Computed values

Sr5Ca3Ru2N8 [P1] was studied in hybrid DFT (HSE06) (remark: doubtful: the cell and its end members may not have kept one structure), where its alloy formation enthalpy from the P$\bar{1}$ parent compounds Ca$_{4}$RuN$_{4}$ and Sr$_{4}$RuN$_{4}$ equals 1.154 meV atom⁻¹.